Computed values

crystal	symmetry	theory	remark	calculated total extent of surface states into the band gap [eV]	calculated energy by which filled surface states extend into the bandgap [eV]	calculated energy depth to which empty surface states extend into the bandgap [eV]
Ag2BeSiTe4	I-4	a search for surface states (r2SCAN)	a learned potential puts a cut that couldn't be used 0.06 J/m² lower	0.72	0.14	0.58